| Formula | Symmetry | System | Theory | Remark | Surface energy σ [J/m²] |
|---|---|---|---|---|---|
| Mg3MoN4 (001) | C2/m | 12.1 Å thick film | GGA-PBEsol | - | 1.08 |
| PtNi4CuAl4 (010) | Amm2 | 3.8 Å thick film | PET-OMat-S (machine-learned potential) | - | 1.75 |
| MgY2Sc (110) | P4/mmm | 5.0 Å thick film | PET-MAD-S 1.6 (machine-learned potential) | - | 0.96 |
| MgPb3S4 | R-3m | (11-20) surface, 10.1 Å film | r²SCAN+rVV10+SOC | doubtful: it includes the strain energy of another functional's geometry | 0.58 |
| PtAu3In2 (100) | C2/m | 6.3 Å thick film | HSE06 hybrid DFT | doubtful: it includes the strain energy of another functional's geometry | 0.90 |
| Zr2Ti3Si4 | P21/c | (010) surface, 10.2 Å film | GGA-PBEsol | - | 2.61 |
| Sc2InN3 (100) | P4/nmm | 9.6 Å thick film | DFT-LDA | doubtful: it includes the strain energy of another functional's geometry | 2.63 |
| V4NiGa (100) | Cmmm | 7.8 Å thick film | HSE06 hybrid DFT | doubtful: it includes the strain energy of another functional's geometry | 2.50 |
| InGa3AsSb3 (010) | Cm | 11.0 Å thick film | GGA-PBEsol | - | 0.38 |
| Ti3Se4 (110) | C2/m | 10.0 Å thick film | GGA-PBEsol | - | 0.88 |
| Ti4FeNi (100) | Cmmm | 8.4 Å thick film | r2SCAN meta-GGA | - | 2.04 |
| YGe2NbO6 (010) | Amm2 | 12.4 Å thick film | GGA-PBEsol | - | 0.58 |
| Zr2Ta3Ir (10-10) | P63/mmc | 4.8 Å thick film | GGA-PBEsol | - | 2.58 |
| MgAu5Cu4 | P4/mmm | (101) surface, 12.4 Å film | r2SCAN meta-GGA | - | 1.35 |
| Mo2Zn (10-10) | P-3m1 | 15.3 Å thick film | PET-MAD-S 1.6 (machine-learned potential) | - | 3.13 |
| InGa4As2Sb3 | R3m | (11-20) surface, 8.5 Å film | r2SCAN meta-GGA | - | 0.54 |